DFT results

Ti2TaC3 [P-3m1]; MS0; calculated VBM–CBM gap 0.00 eV
F2 Lu2 O1 Se1 [#166], +2% biaxial strain in the (11-20) plane, other dimensions held; SevenNet-l3i5 (machine-learned potential); elastic strain energy 8.588 meV/atom; avg. in-plane stress (+ = tension) 4.383 GPa
LaIrCuZn [R3m]; MACE-MPA-0 (machine-learned potential); V/N 20.2 Å³ per atom
Hf3 Ir2 Ta1 Ti6 [#160]; vdW-DF3-opt2; V/N 17.3 Å³ per atom
Sr2Ag2SeTeF2 [P4mm]; AM05; bulk modulus B$_{0}$ 60 GPa
Al4 N2 P1 Sb1 [#8]; r²SCAN; d$_{avg}$ (Al site to first-shell neighbours) 2.018 Å
As1 Mg1 Sb1 Sr2 [#36]; r²SCAN+rVV10; calculated VBM–CBM gap 1.20 eV
Au2 Cu1 Si1 [#123]; r²SCAN; ΔH$_{f}$ 0.14 eV per atom
wurtzite AlSb, -2.25% biaxial strain in the (0001) plane; PET-MAD-S 1.6 (machine-learned potential); elastic strain energy 11.20 meV/atom; avg. in-plane stress (+ = tension) -2.759 GPa
Al1 In2 Mg1 [#119], +3% biaxial strain in the (001) plane; r²SCAN; strain component in the direction normal to (001) -3.974 %
Pt1 Se6 Sn1 Ti1 [#156], +3.6% biaxial strain in the (0001) plane; r²SCAN+rVV10; V/N 24.1 Å³ per atom
ordered AlAs$_{0.5}$Sb$_{0.5}$ [#115], +1.2% biaxial strain in the (001) plane; r²SCAN; unit cell dimension a 4.242 Å; lattice parameter c 5.868 Å; volumetric mass density 3.941 g/cm³; mean NN distance 2.548 Å; d$_{min}$(Sb–first shell) 2.645 Å; maximum distance from Sb to its first-shell neighbors 2.645 Å
Rb2AgNbO4 [I-42m], on the lattice of Rb2KNbO4; HSE; lowest q = 0 optical phonon frequency ν$_{opt}$ (minus sign if imaginary) -105.7 cm-1
Al4 As1 In2 P5 [#156]; r²SCAN (remark: doubtful); lattice thermal conductivity in the c direction at 300 K 12.57 W/(m·K)
CaAg2SeTe [P3m1]; TASK; calculated VBM–CBM gap 1.53 eV
Ge3 S4 Te2 [#164]; r²SCAN+rVV10; ΔH$_{f}$ -0.15 eV per atom